{"compound": "RhCu6Ag2", "space_group": "Imm2, orthorhombic", "method": "r2SCAN+SOC", "remark": "doubtful: it includes the strain energy of another functional's geometry", "mixing enthalpy with respect to I4/mmm RhCu8 and I4/mmm RhAg8 [meV/atom]": 75.73}